S diffusion along the coincidence interface of Cu(111) with N-terminated wurtzite AlN(000-1), matched at 13:9 surface cells, rotated by 13.9°, AlN strained by -2.2% and -2.2% | RPBE (remark: the same calculation in r2SCAN missed its lab check; an idealized interface; the cell's two interfaces act on each other across the thin layer) | Em of the substitutional S–Cu vacancy pair along [1̄01] 1.28 eV | Em of the substitutional S–Cu vacancy pair along [12̄1] 1.28 eV | S interstitial(cy) migration barrier along [1̄01] 0.61 eV | S interstitial(cy) migration barrier along [12̄1] 0.61 eV